Calculated properties

We ran vdW-DF-C09 on orthorhombic Ta6C5N (Amm2) (remark: doubtful: it includes the strain energy of another functional's geometry) and found that its enthalpy of formation is -0.47 eV/atom. We ran r²SCAN on hexagonal Cu2Ca2PAs (P-6m2) and found that its enthalpy of formation is -0.97 eV/atom. When B3P2N (Cmcm) is calculated with vdW-DF (remark: doubtful: it includes the strain energy of another functional's geometry), the enthalpy of formation is -0.37 eV/atom. When monoclinic K2N2F (C2/m) is calculated with BLYP, the enthalpy of formation is -1.37 eV/atom. When ZrSiC2 (P3m1) is calculated with GGA-PBEsol, the enthalpy of formation is -0.01 eV/atom. When V2Mo5 (C2/m) is calculated with vdW-DF3-opt1 (remark: doubtful: it includes the strain energy of another functional's geometry), the enthalpy of formation is -0.11 eV/atom. We ran GGA-PBEsol on β-Nb2C (P-31m) and found that its enthalpy of formation is -0.56 eV/atom. When Nb2C (Co2N type) is measured, the formation enthalpy is -44.5 kcal/mol (298 K). We ran r²SCAN on tetragonal Sn6Ru4Ce (I-42m) and found that its enthalpy of formation is -0.36 eV/atom. We ran r²SCAN on Ba3Sr (P-6m2) and found that its enthalpy of formation is 0.03 eV/atom. When orthorhombic ZnBe3SeTe3 (Pmm2) is calculated with r²SCAN, the enthalpy of formation is -0.56 eV/atom. We ran GGA-PBEsol on orthorhombic InBa2 (Pnma) and found that its enthalpy of formation is -0.33 eV/atom. When monoclinic Zr2HfSe3Te3 (Cm) is calculated with mBEEF (remark: doubtful: it includes the strain energy of another functional's geometry), the enthalpy of formation is -1.17 eV/atom. When tetragonal Cd2ZnMgLi4As4 (I-42m) is calculated with BEEF-vdW, the enthalpy of formation is -0.54 eV/atom. When orthorhombic Ga3NP2 (Imm2) is calculated with DFT-LDA (remark: doubtful: it includes the strain energy of another functional's geometry), the enthalpy of formation is -0.42 eV/atom. When Mg3SiGe (Pmc21) is calculated with GGA-PBEsol, the enthalpy of formation is -0.13 eV/atom. We ran GGA-PBEsol on hexagonal AlAu2Zr (P6_3/mmc) and found that its enthalpy of formation is -0.61 eV/atom. We ran r²SCAN on tetragonal Ni4Ca3Si4N3 (I4/mmm) and found that its enthalpy of formation is -0.94 eV/atom. When trigonal In2Te (P-3m1) is calculated with GGA-PBEsol, the enthalpy of formation is -0.18 eV/atom. Experimentally, In2Te (phase not stated) has a formation enthalpy of -19 kcal/mol (298 K). We ran vdW-DF on a nanosheet of monoclinic Mo3S5Te (Cm) (1-layer-thick film) (remark: doubtful: it includes the strain energy of another functional's geometry) and found that its enthalpy of formation is -0.74 eV/atom. When orthorhombic RhYGe (Pnma) is calculated with MACE-MPA-0 (machine-learned potential), the enthalpy of formation is -1.01 eV/atom. When rhombohedral AlScGa3InN6 (R3) is calculated with GGA-PBEsol, the enthalpy of formation is -0.82 eV/atom. When orthorhombic barium orthosilicate (Pnma) is calculated with r²SCAN, the enthalpy of formation is -3.26 eV/atom. Measurements on it find a formation enthalpy of -2287.8 kJ/mol (298 K). When trigonal In2AuNiPd (P3m1) is calculated with GGA-PBEsol, the enthalpy of formation is -0.22 eV/atom. We ran HSE on tetragonal CuCsF3 (I4/mcm) and found that its enthalpy of formation is -2.09 eV/atom.